Simulation summary

[G0W0 with spin-orbit coupling] tetragonal thallium monoselenide: computed electronic band gap = 0.69 eV; vs expt.: band gap 0.75 eV (tetragonal)